{"formula": "TiAl(101)/TiO2-terminated BaTiO3(001)", "xc": "r²SCAN+rVV10", "interlayer distance at the interface [Å]": 1.22}
{"formula": "Nb(110)/YAlO3(001)", "xc": "r²SCAN+rVV10", "interlayer distance at the interface [Å]": 1.64}
{"formula": "Re(0001)/YF3(111)", "xc": "r²SCAN+rVV10", "interlayer distance at the interface [Å]": 2.13}
{"formula": "Hf(0001) on La2O3(0001) (A-type sesquioxide structure)", "xc": "r²SCAN+rVV10", "interlayer distance at the interface [Å]": 1.23}
{"formula": "Ta(110)/AlF3(11−20)", "xc": "r²SCAN+rVV10", "interlayer distance at the interface [Å]": 2.17}
{"formula": "V(110)/MgO(110)", "xc": "r²SCAN+rVV10", "interlayer distance at the interface [Å]": 2.24}
{"formula": "Sr(001)/La2O3(0001)", "xc": "r²SCAN+rVV10", "interlayer distance at the interface [Å]": 2.33}
{"formula": "Pt(001) on Sc2O3(110) (bixbyite structure)", "xc": "r²SCAN+rVV10", "interlayer distance at the interface [Å]": 2.08}
{"formula": "Rh(001)/SnO2(100)", "xc": "r²SCAN+rVV10", "interlayer distance at the interface [Å]": 1.57}